Computed values

Within LDA, TaZr [P4/mmm, No. 123] is found to have a formation energy of 0.20 eV per atom. Within LDA, HfSSe [P3m1, No. 156] (remark: doubtful: it includes the strain energy of another functional's geometry) is found to have a formation energy of -1.51 eV per atom. PbFeBiO5 [C2/m, No. 12] was studied in PBE+U, where its formation energy equals -1.40 eV per atom. Within LDA, Sb2Te3 [R-3m] (remark: doubtful: it includes the strain energy of another functional's geometry) is found to have a formation energy of -0.11 eV per atom. Measurements on Sb2Te3 (R-3m) find a formation enthalpy of -56.5 kJ/mol (rhombohedral, 298 K). Ga4TeSe2S [P3m1, No. 156] (P3m1 configuration, 12% heteroatomic pairs) was studied in PBE+D3(BJ), where its formation energy equals -0.51 eV per atom. Within GGA-PBE, PtRu7 [Im-3m, No. 229] (remark: doubtful: it includes the strain energy of another functional's geometry) is found to have a formation energy of 0.60 eV per atom. Within LAK, TiV2Ta2C5 [I4/mmm, No. 139] (remark: doubtful: it includes the strain energy of another functional's geometry) is found to have a formation energy of -0.64 eV per atom. VTa2N3 [P-62m, No. 189] was studied in GGA-PBEsol, where its formation energy equals -1.32 eV per atom. Within optB86b-vdW, Cd6B2C3O3 [Pmm2, No. 25] (remark: doubtful: it includes the strain energy of another functional's geometry) is found to have a formation energy of -0.01 eV per atom. Within PET-OMat-S (machine-learned potential), Pd2NdAs2 [I4/mmm, No. 139] is found to have a formation energy of -0.84 eV per atom. TaBSn2 [P3m1, No. 156] was studied in rSCAN, where its formation energy equals 0.51 eV per atom. ordered In0.6Al0.4Sb [C2, No. 5] was studied in r²SCAN, where its formation energy equals -0.25 eV per atom.